First-principles data

orthorhombic CrMg2O4Br2 (Amm2) by GGA-PBE => ΔE_f -1.90 eV atom⁻¹
orthorhombic Pt6S5Br2 (Imm2) by HSE06+D3 => computed band-gap energy 0.00 eV
rhombohedral DyNaSe2 (R-3m) by r2SCAN+rVV10 (remark: 4f moments left out) => magnetization M 0.00 Bohr magnetons per atom
orthorhombic WTaN2 (Pmmn) by r²SCAN => volume 10.5 A^3/atom